Crystal; Symmetry; System; Functional; Remark; Result
Sr₂TiNbO₆; I4/m; +3% uniaxial strain along [110]; r²SCAN; -; "lattice parameter c 7.909 Å; mass per unit volume 5.372 g/cm3; ⟨dNN⟩ 2.131 Å; minimum first-shell coordination distance d_min of Nb 1.992 Å; maximum distance from Nb to its first-shell neighbors 2.046 Å; mean strain normal to the load axis -0.601 %"
Cs2CaS2O8; R-3m; -; r²SCAN; doubtful: two programs disagree under PBEsol; lattice parameter c 23.48 Å
K₂LiP; R3m; -; GGA-PBEsol; doubtful; lattice parameter c 19.26 Å
Al₂NP; P4̄m2; -1.6% uniaxial strain along [100]; GGA-PBEsol; -; "lattice parameter c 4.928 Å; mass per unit volume 2.797 g/cm3; ⟨dNN⟩ 2.052 Å; minimum first-shell coordination distance d_min of Al 1.967 Å; maximum distance from Al to its first-shell neighbors 1.982 Å; mean strain normal to the load axis 0.551 %"